DFT results

compound	symmetry	functional	spin contribution to the total magnetic moment with SOC [μB per formula unit]
Rb3BiPu2O9	P3m1	r2SCAN	1.87
FrRbAg2F5	P4/mmm	r2SCAN	0.32
Ti4MoAu3	P4/mmm	r2SCAN	2.91
La3Hg2	No. 139	r2SCAN	1.70
BaYbAsBr	No. 160	r2SCAN+rVV10	0.08
Sc2Ni3IrSn4	No. 115	r2SCAN	0.48
V4WIr5	P4/mmm	r2SCAN	1.96
Ca6GaSb2	No. 189	r2SCAN+rVV10	0.99